{"compound": "MnTe", "space_group": "P63/mmc", "system": "-1.2% biaxial strain in the (0001) plane", "method": "WC", "D(E) averaged from about 0.2 eV below to about 0.2 eV above EF [states/eV per atom]": 1.156, "average Fermi velocity [10⁵ m/s]": 2.385, "spin polarization P close to the Fermi level [%]": -39.71, "largest on-site spin moment [μB]": 1.759, "experiment": "unstrained MnTe (NiAs type, P63/mmc): ordered moment 5 μB (for Mn)"}
{"compound": "Hf3NiSi4", "space_group": "Pm", "method": "GGA-PBEsol", "D(E) averaged from about 0.2 eV below to about 0.2 eV above EF [states/eV per atom]": 0.456}
{"compound": "CuLu2S4", "space_group": "I4/mmm", "system": "on the lattice of Ce2CuS4", "method": "GGA-PBEsol", "remark": "doubtful", "D(E) averaged from about 0.2 eV below to about 0.2 eV above EF [states/eV per atom]": 0.170}
{"compound": "C3Hf2Si3Sn2", "space_group": "R3m", "method": "rev-vdW-DF2", "D(E) averaged from about 0.2 eV below to about 0.2 eV above EF [states/eV per atom]": 0.491}